Simulation summary

Crystal & Space group & Method & Remark & Energy relative to the composition-weighted average of NbHf3O8 and NbV3O8 in their C222 forms [meV per atom] \\
\hline
NbHf2VO8 & C222 & DFT (PBEsol) & doubtful: the cell and its end members may not have kept one structure & -25.15 \\